First-principles data

ωB97X-D3(BJ) predicts that the gas-phase reaction HfF3I + HI → HfF2I2 + HF has a first reactant's reacting Hf–F bond length of 1.89 Å, a Mayer bond order in reactant 1 of the Hf–F bond involved in the reaction of 1.01, a Hirshfeld charge q_Hf in reactant 1 of 0.89 e, a length of the reacting H–I bond in the second reactant of 1.61 Å and a MBO(H–I) for the reacting bond in the second reactant of 0.99.